First-principles data

* crystalline InGaZnO₄ (R3m) containing 4.9×10²⁰ cm⁻³ of substitutional W on 4% of the In positions, Ga/Zn layer-separated ordering, supercell with neutral dopants, fixed undoped r2SCAN lattice, Wyckoff site symmetry 3m: DFT-r2SCAN (remark: not checked against measurements) average bond length around W 2.078 Å, shortest W nearest-neighbor distance 2.072 Å, longest first-neighbour distance around the tungsten atom 2.084 Å, shift of W away from its nominal lattice site 0.02 Å, M_tot per dopant 2.21 μB, mean nearest-neighbour distance at the substitution site in the pristine host 2.188 Å
* W_Ti-doped TiO₂ anatase (I41/amd) at 3.12% Ti-site occupancy (9.1×10^20 cm^-3), periodic doping, neutral charge state, lattice vectors held at pristine r2SCAN values, -42m symmetry at the dopant: DFT-r2SCAN (remark: not checked against measurements) average bond length around W 1.920 Å, shortest W nearest-neighbor distance 1.904 Å, longest first-neighbour distance around the tungsten atom 1.951 Å, shift of W away from its nominal lattice site 0.00 Å, mean nearest-neighbour distance at the substitution site in the pristine host 1.951 Å